Computed values

With r2SCAN, we obtain for a Nb atom occupying a Ti lattice site (5-fold site) in lead zirconium titanium oxide Pb3ZrTi2O9 [Pm, No. 6] (1-in-4 replacement) a net magnetic moment of the simulation cell (spin only) of 1 μB and a largest single-site spin moment (m_max) of 0.273 μB.
Calculations on a neutral Al-on-P antisite (site 2 of 2) in Al5P2As3 [R3m, No. 160] (periodic cell with 70 atoms) with PBE yield a net magnetic moment of the simulation cell (spin only) of 2 μB and a largest single-site spin moment (m_max) of 0.239 μB.
Calculations on a neutral Zn monovacancy in zinc blende ZnSe [F-43m, No. 216] (periodic cell with 32 atoms) with RPBE (remark: doubtful: the moment doesn't fit the electron count, so bands are partly filled on this k-mesh) yield a net magnetic moment of the simulation cell (spin only) of 0.692 μB and a largest single-site spin moment (m_max) of 0.098 μB.
Calculations on a neutral I monovacancy in Hg3AsSe3SI [P63mc, No. 186] (periodic cell with 36 atoms) with PBE (remark: doubtful) yield a net magnetic moment of the simulation cell (spin only) of 0.321 μB and a largest single-site spin moment (m_max) of 0.036 μB.
Calculations on a N atom occupying an O lattice site (site 4 of 4) in GeSi3O8 [P2/m, No. 10] (N doping level: 12.5%) with PBE+D2 yield a net magnetic moment of the simulation cell (spin only) of 1 μB and a largest single-site spin moment (m_max) of 0.576 μB.
With PBE, we obtain for a N atom occupying an O lattice site (site 2 of 4) in libethenite (HCu2PO5) (1-in-20 replacement) (remark: doubtful) a net magnetic moment of the simulation cell (spin only) of 7 μB.
Calculations on a C atom occupying a N lattice site (site 4 of 4) in indium gallium aluminum nitride In2GaAlN4 [Pm, No. 6] (1-in-16 replacement) with PBE yield a net magnetic moment of the simulation cell (spin only) of 0.923 μB and a largest single-site spin moment (m_max) of 0.208 μB.
With PBE, we obtain for C substituting for N (site 3 of 4) in Y6InAlN8 [C2/m] (12.5% C) a net magnetic moment of the simulation cell (spin only) of 0.991 μB and a largest single-site spin moment (m_max) of 0.321 μB.
Calculations on a Mg atom occupying a Ga lattice site in zinc blende GaP [F-43m, No. 216] (Mg doping level: 25%) with PBE (remark: doubtful) yield a net magnetic moment of the simulation cell (spin only) of 0.307 μB and a largest single-site spin moment (m_max) of 0.040 μB.
Calculations on a neutral Cd monovacancy (site 4 of 4) in Zn2Cd4S3Se3 [P3m1, No. 156] (periodic cell with 36 atoms) with PBE (remark: doubtful: the moment doesn't fit the electron count, so bands are partly filled on this k-mesh) yield a net magnetic moment of the simulation cell (spin only) of 1.112 μB and a largest single-site spin moment (m_max) of 0.156 μB.
Calculations on a Ge atom occupying a P lattice site in PAsO4 [Pnma, No. 62] (1-in-8 replacement) with PBEsol+U yield a net magnetic moment of the simulation cell (spin only) of 1 μB and a largest single-site spin moment (m_max) of 0.662 μB.
Calculations on P substituting for O (site 1 of 3) in MgSc2GeO6 [P21/c] (1 in 24) with LDA yield a net magnetic moment of the simulation cell (spin only) of 1 μB and a largest single-site spin moment (m_max) of 0.314 μB.
Calculations on a neutral In monovacancy in AlInPSb [R3m, No. 160] (periodic cell with 28 atoms) with PBE (remark: doubtful: the moment doesn't fit the electron count, so bands are partly filled on this k-mesh) yield a net magnetic moment of the simulation cell (spin only) of 1.869 μB and a largest single-site spin moment (m_max) of 0.221 μB.
With LDA (VWN), we obtain for a Nb atom occupying a Hf lattice site in hafnium tin sulfide HfSnS4 [P-3m1, No. 164] (1-in-4 replacement) (remark: doubtful: the moment doesn't fit the electron count, so bands are partly filled on this k-mesh) a net magnetic moment of the simulation cell (spin only) of 0.666 μB and a largest single-site spin moment (m_max) of 0.327 μB.
Calculations on an Al atom occupying a Ge lattice site in GeSiO4 [C2221, No. 20] (1-in-4 replacement) with PBE yield a net magnetic moment of the simulation cell (spin only) of 0.999 μB and a largest single-site spin moment (m_max) of 0.101 μB.
Calculations on a Sc atom occupying a Zr lattice site in ZrSiC2 [P63mc, No. 186] (Sc doping level: 25%) with PBEsol0 (remark: doubtful: the moment doesn't fit the electron count, so bands are partly filled on this k-mesh) yield a net magnetic moment of the simulation cell (spin only) of 0.520 μB and a largest single-site spin moment (m_max) of 0.317 μB.